PBEsol run on PtPdSi2 (Pmn21) finished: DOS within ~0.4 eV of E_F = 0.267 states/eV per atom
optB88-vdW run on 1T-platinum ditelluride, substitutional antimony impurity at the tellurium site, 8.33% Sb-doped finished: DOS within ~0.4 eV of E_F = 0.342 states/eV per atom
r²SCAN run on NbSiC2 (P63mc), neutral Si vacancy, 32-atom cell finished: DOS within ~0.4 eV of E_F = 0.356 states/eV per atom
r²SCAN run on δ-AuSn (P63/mmc), Cu substituting for Au, 25% Cu finished: DOS within ~0.4 eV of E_F = 0.331 states/eV per atom
r²SCAN run on YAl2Ge2 (P-3m1), substitutional silicon impurity at the germanium site, 1/12 substitution finished: DOS within ~0.4 eV of E_F = 0.296 states/eV per atom
LDA run on lithium (Im-3m) finished: DOS within ~0.4 eV of E_F = 0.495 states/eV per atom
PBE run on Fe3Ni2 (P4/mmm) finished: DOS within ~0.4 eV of E_F = 0.815 states/eV per atom, spin polarization near the Fermi level = -35.40 %, maximum local spin moment = 2.634 μ_B [observed: Fe0.6Ni0.4 (alloy, Fm-3m): ordered moment = 2.44 μB (polycrystal, for Fe, 298 K, disordered, neutron scattering)]
PBEsol run on Fe2Co3Ni3 (P-4m2), substitutional palladium impurity at the nickel site (next to 4 Co, 4 Fe and 4 Ni), 16.7% Pd-doped finished: DOS within ~0.4 eV of E_F = 0.832 states/eV per atom, spin polarization near the Fermi level = -53.56 %, total spin magnetic moment of the cell = 24.38 μ_B, maximum local spin moment = 2.814 μ_B
PBE run on molybdenum ditelluride (P21/m) finished: DOS within ~0.4 eV of E_F = 0.365 states/eV per atom
PBE+D3(BJ) run on ordered HfS0.5Se0.5Te (Cm), substitutional arsenic impurity at the sulfur site, 1/6 substitution finished: DOS within ~0.4 eV of E_F = 0.202 states/eV per atom
PBEsol run on MnCoSn2 (Fm-3m) (remark: not the ground state) finished: DOS within ~0.4 eV of E_F = 1.193 states/eV per atom, spin polarization near the Fermi level = -39.29 %, maximum local spin moment = 2.532 μ_B
r²SCAN run on 4H-barium ruthenate (P63/mmc), substitutional zirconium impurity at the ruthenium site, 1/8 substitution finished: DOS within ~0.4 eV of E_F = 0.541 states/eV per atom